Calculated properties

compound	case	method	remark	result
bare RuAl(110)	C atom (bonded to 2 H, C and S) of intact adsorbed EtSH, coverage 1.00 per nm²	RPBE ΔSCF on r²SCAN+rVV10 geometries	not checked against measurements; at best metastable, as a reacted form is lower	core-level C 1s binding-energy shift (relative to C bonded to 2 H, C and S in gaseous EtSH, after adding the adsorbate-free surface's work function) -1.83 eV
hydroxylated monoclinic HfO₂(-111) surface (2.3 terminal OH/nm², 2.3 bridging OH/nm²)	C atom (in C8H8O2Ru; bonded to H, 2 C and Ru; one of 4 alike) of the adsorbed product of the step Ru(chd)(CO)3 → Ru(chd)(CO)2* + CO (chd = 1,3-cyclohexadiene), θ = 0.76 nm⁻²	PBEsol ΔSCF on r²SCAN+rVV10 geometries	not checked against measurements; the product may have lower forms	core-level C 1s binding-energy shift (relative to C bonded to H, 2 C and Ru in gaseous Ru(chd)(CO)3, 1.43, 1.51 and 2.22 Å from its heavy neighbours) -0.86 eV
bare Cu(111)	C atom (bonded to 3 H and C; 2.9 Å above the adsorbate-free surface's top heavy atom) of intact adsorbed AlEt3, coverage 1.14 per nm²	PBEsol ΔSCF on r²SCAN+rVV10 geometries	not checked against measurements	core-level C 1s binding-energy shift (relative to C bonded to 3 H and C in gaseous AlEt3, after adding the adsorbate-free surface's work function) -1.22 eV
uncovered (110) face of tungsten	C atom (bonded to H, 2 C and Ru; C-C 1.42 to 1.47 Å, C-Ru 2.17 Å) of intact adsorbed Ru(EtCp)2, θ = 0.88 nm⁻²	RPBE ΔSCF on r²SCAN+rVV10 geometries	not checked against measurements; partly dissociated, with a bond stretched by over 18%	ΔEB(C 1s) after adding the work function Φ of the adsorbate-free surface, relative to C bound to H, 2 C and Ru in gaseous (EtCp)2Ru (1.43, 1.43 and 2.18 Å from its non-H neighbors) -0.80 eV
α-cristobalite SiO₂(101) surface with 4.9 single silanol groups per nm²	C atom (in CH3Cl3MoO; bonded to 3 H and O) of the adsorbed product of the step O-MoCl4* + MeOH → O-MoCl3(OMe)* + HCl (earlier: MoCl5 binds at O-H and loses Cl as HCl), θ = 0.61 nm⁻²	PBEsol ΔSCF on r²SCAN+rVV10 geometries	not checked against measurements; the product may have lower forms	shift in carbon 1s binding energy from that of C bonded to 3 H and O in methanol vapor -0.13 eV
pristine α-Al₂O₃(0001)	C atom (in CH3; bonded to 3 H, and to Al of the surface) of reacted AlMe2(OiPr) (split into C4H10AlO (on Al and O) and CH3 (on Al)), θ = 0.73 nm⁻²	r²SCAN ΔSCF on r²SCAN+rVV10 geometries	not checked against measurements; other products may be lower	C 1s binding energy shift relative to C bonded to 3 H and Al in gas-phase AlMe2(OiPr) -0.68 eV; initial-state part of the C 1s shift (relative to C bonded to 3 H and Al in gaseous AlMe2(OiPr)) 0.31 eV; final-state (screening) part of the C 1s shift (relative to C bonded to 3 H and Al in gaseous AlMe2(OiPr)) -0.99 eV
uncovered (0001) face of ruthenium	C atom (in C10H9Ru; bonded to 2 C and Ru, and to 3 Ru of the surface) of the adsorbed product of the step RuCp2 → C10H9Ru* + H* (RuCp2 dissociates at a C-H bond of a ring), θ = 0.99 nm⁻²	RPBE ΔSCF on r²SCAN+rVV10 geometries	not checked against measurements; the product may have lower forms	C 1s core-electron binding energy shift (ΔCEBE) from C attached to H, 2 C and Ru in an isolated RuCp2 molecule after adding the work function of the surface without adsorbate -0.49 eV
clean (100)-oriented TiN surface	C atom (bonded to 2 H, C and S) of intact adsorbed EtSH, θ = 0.86 nm⁻²	PBEsol ΔSCF on r²SCAN+rVV10 geometries	not checked against measurements; the hole is probably overscreened in this small cell	core-level C 1s binding-energy shift (relative to C bonded to 2 H, C and S in gaseous EtSH, after adding the adsorbate-free surface's work function) -2.24 eV
4H-SiC/SiO₂ heterostructure formed on the polar faces (model no. 3)	C atom (bonded to 1 O at 1.48 Å and 3 Si at 1.89 to 1.91 Å; 0.8 Å into the 4H-SiC from the interface at the C face (000-1) of 4H-SiC) in a stack	HSE06 ΔSCF	atoms' shifts narrowly missed their lab check; one small model of the interface	C 1s core-level shift with respect to the mean binding energy in the 4H-SiC interior 1.68 eV
4H-CSi	vacancy–phosphorus defect pair (V_C–P_Si), 4H polytype, charge -1, on the C site with 4 Si at 1.89 Å and the Si site with 4 C at 1.89 to 1.90 Å, atom: C with 1 P at 1.88 Å and 3 Si at 1.89 to 1.91 Å, 1.9 Å from the defect	r²SCAN ΔSCF	such values missed their lab check	C 1s binding energy shift with respect to the corresponding site in the pristine bulk 0.18 eV; C 1s core-level binding energy shift relative to the average over C sites in the perfect crystal 0.20 eV; initial-state contribution to the C 1s core-level shift relative to the same site in the perfect crystal 0.33 eV; screening contribution to the C 1s binding-energy shift with respect to the corresponding site in the pristine crystal -0.15 eV
bare Si(100), with buckled dimers (p(2×2))	C atom (in C4H10N; bonded to 2 H, N and C; one of 2 alike) of reacted SiH3(NEt2) (split into SiH3 (on Si) and C4H10N (on Si)), coverage 0.85 per nm²	HSE06 ΔSCF on r²SCAN+rVV10 geometries	not checked against measurements; other products may be lower	core-level C 1s binding-energy shift (relative to C bonded to 2 H, N and C in gaseous SiH3(NEt2)) -0.84 eV
hydroxylated monoclinic ZrO₂ (-111) facet with 4.5 μ-OH groups per nm²	C atom (in C12H33HfN4; bonded to 3 H and N; one of 4 alike) of reacted Hf(NEtMe)4 (turned into C12H33HfN4 (with H from the slab, on O and Zr)), θ = 0.75 nm⁻²	HSE06 ΔSCF on r²SCAN+rVV10 geometries	not checked against measurements; other products may be lower	C 1s CLS (reference: C bound to 3 H and 1 N in gas-phase TEMAHf) -0.54 eV